{"compound": "V3InCd2Ag2O12", "space_group": "Cc", "method": "G0W0 with the Bethe-Salpeter equation (from r²SCAN)", "energy of the lowest direct exciton by G0W0 and the Bethe-Salpeter equation [eV]": 3.11}